r2SCAN+rVV10 run on dried non-crystalline SiO2 with strained, surface-exposed Si and free OH at an areal density of 1.4 nm⁻², N atom (in C6H18MoN3; bonded to 2 C and Mo; one of 3 alike) of reacted Mo(NMe2)4 (split into C6H18MoN3 (on O) and C2H6N (on Si)), θ = 0.69 nm⁻² (remark: one small patch, and a learned potential made the glass; the surface is metastable, as it has a lower form; other products may be lower) finished: N-C bond distance = 1.45 Å, N-Mo bond distance = 1.93 Å, vertical position with respect to the top non-H surface atom prior to adsorption = 1.7 Å